Simulation summary

According to N12, Ti9Al4Ga2 in Cm (remark: doubtful: it includes the strain energy of another functional's geometry) has an energy relative to the composition-weighted average of Ti3Al2 and Ti3Ga2 in their R-3m forms of 5.109 meV/atom.